First-principles data

| formula | symmetry | case | theory | remark | result |
|---|---|---|---|---|---|
| NbV3Te8 | #166 | - | HSE06+D3(BJ) | - | density of states N(E) averaged over approximately EF ± 0.4 eV 0.300 states/eV per atom; spin polarisation in the vicinity of the Fermi level 19.11 %; highest spin moment of any atom 1.875 μB |
| Ba2MnSi3 | #69 | - | DFT-HSE06 | - | density of states N(E) averaged over approximately EF ± 0.4 eV 0.334 states/eV per atom; spin polarisation in the vicinity of the Fermi level -20.69 %; highest spin moment of any atom 4.337 μB |
| TaCr2 | Fd-3m | Mg substituting for Ta, 1 in 8 | DFT-PBEsol | - | density of states N(E) averaged over approximately EF ± 0.4 eV 0.815 states/eV per atom |
| SrAg4Zn | #187 | Cu on the Ag site (8-fold site), 1 in every 24 substituted | DFT-HSE06 | - | density of states N(E) averaged over approximately EF ± 0.4 eV 0.353 states/eV per atom |
| ordered Hf0.8Zr0.2Se1.6Te0.4 | #156 | - | rVV10 | - | density of states N(E) averaged over approximately EF ± 0.4 eV 0.231 states/eV per atom |
| ordered NbW2.5Mo2.5 | #12 | Re on the W site (next to 3 Mo, 2 Nb and 3 W), doped with 20% rhenium | MS2 | - | density of states N(E) averaged over approximately EF ± 0.4 eV 0.498 states/eV per atom |
| Hf2Ti6C5 | Cm | V substituting for Hf (4-fold site), 1 in 4 | DFT-r2SCAN | - | density of states N(E) averaged over approximately EF ± 0.4 eV 0.460 states/eV per atom |
| YbRh2Si2 | #139 | neutral Rh vacancy, 25-site supercell | DFT-r2SCAN | doubtful | density of states N(E) averaged over approximately EF ± 0.4 eV 2.476 states/eV per atom |
| B20 NiSi | #198 | In on the Si site, 1 in every 16 substituted | HSE03 | doubtful: the average over energy may be far from the value at the Fermi level itself, and can even change the other way | density of states N(E) averaged over approximately EF ± 0.4 eV 0.259 states/eV per atom |
| Pt3AuZn4 | #123 | Ni on the Pt site (site 2 of 2), 1 in every 12 substituted | DFT-r2SCAN | - | density of states N(E) averaged over approximately EF ± 0.4 eV 0.242 states/eV per atom |
| Hf7TiC8 | C2/m | - | r²SCAN-L | - | density of states N(E) averaged over approximately EF ± 0.4 eV 0.137 states/eV per atom |
| Ba6Au2Al | #69 | neutral Ba vacancy (9-fold site), 27-site supercell | WC | - | density of states N(E) averaged over approximately EF ± 0.4 eV 0.820 states/eV per atom |